[r2SCAN shifted to the HSE06 gap] BeSiAsP (space group I212121, no. 24): theoretical onset above band gap = 1.38 eV, onset of direct absorption at 10 per μm = 3.66 eV, direct absorption at 589 nm = 0.087 per μm, efficiency of an ideal solar cell 0.5 μm thick by direct absorption = 4.5 %
[r2SCAN+rVV10 shifted to the HSE06 gap] Bi2TeSI2 (space group Pm): theoretical onset above band gap = 0.31 eV, onset of direct absorption at 10 per μm = 2.58 eV, direct absorption at 589 nm = 0.00 per μm, efficiency of an ideal solar cell 0.5 μm thick by direct absorption = 15.8 %
[r2SCAN+rVV10 shifted to the HSE06 gap] Li3PaBr2Cl6 (space group C2/m, no. 12): theoretical onset above band gap = 0.04 eV, onset of direct absorption at 10 per μm = 3.41 eV, direct absorption at 589 nm = 0.00 per μm, efficiency of an ideal solar cell 0.5 μm thick by direct absorption = 8.5 %
[r2SCAN+U shifted to the HSE06 gap] K2NiF4-type Sr2MnO4: theoretical onset above band gap = 0.21 eV, onset of direct absorption at 10 per μm = 3.19 eV, direct absorption at 589 nm = 0.00 per μm, efficiency of an ideal solar cell 0.5 μm thick by direct absorption = 10.5 %
[r2SCAN shifted to the HSE06 gap] CdZnGe2As4 (space group I-4, no. 82): theoretical onset above band gap = 0.11 eV, onset of direct absorption at 10 per μm = 1.87 eV, direct absorption at 589 nm = 24 per μm, efficiency of an ideal solar cell 0.5 μm thick by direct absorption = 21.4 %
[r2SCAN+rVV10 shifted to the HSE06 gap] C16H12O5Zn (space group P2/c, no. 13): theoretical onset above band gap = 0.09 eV, onset of direct absorption at 10 per μm = 2.78 eV, direct absorption at 589 nm = 0.00 per μm, efficiency of an ideal solar cell 0.5 μm thick by direct absorption = 7.3 %
[r2SCAN+rVV10 shifted to the HSE06 gap] CdAt2 (space group P-3m1, no. 164): theoretical onset above band gap = 0.24 eV, onset of direct absorption at 10 per μm = 3.01 eV, direct absorption at 589 nm = 0.00 per μm, efficiency of an ideal solar cell 0.5 μm thick by direct absorption = 13.0 %
[r2SCAN+rVV10 shifted to the HSE06 gap] Ce2PbAt2 (space group P-3m1, no. 164): theoretical onset above band gap = 0.11 eV, onset of direct absorption at 10 per μm = 0.74 eV, direct absorption at 589 nm = 22 per μm, efficiency of an ideal solar cell 0.5 μm thick by direct absorption = 13.2 %
[r2SCAN+U+rVV10 shifted to the HSE06 gap] CoMnO4 (space group Pmc21): theoretical onset above band gap = 0.32 eV, onset of direct absorption at 10 per μm = 3.08 eV, direct absorption at 589 nm = 0.00 per μm, efficiency of an ideal solar cell 0.5 μm thick by direct absorption = 7.5 %
[r2SCAN shifted to the HSE06 gap] Pb3O4 (space group Pbam, no. 55): theoretical onset above band gap = 0.72 eV, onset of direct absorption at 10 per μm = 3.35 eV, direct absorption at 589 nm = 0.00 per μm, efficiency of an ideal solar cell 0.5 μm thick by direct absorption = 7.0 %
[r2SCAN shifted to the HSE06 gap] Gd3InS6 (space group Pnnm, no. 58): theoretical onset above band gap = 0.56 eV, onset of direct absorption at 10 per μm = 3.11 eV, direct absorption at 589 nm = 0.73 per μm, efficiency of an ideal solar cell 0.5 μm thick by direct absorption = 15.4 %
[r2SCAN shifted to the HSE06 gap] Cu3Mg2SbO6 (space group R-3c, no. 167): theoretical onset above band gap = 1.00 eV, onset of direct absorption at 10 per μm = 3.89 eV, direct absorption at 589 nm = 0.00 per μm, efficiency of an ideal solar cell 0.5 μm thick by direct absorption = 2.0 %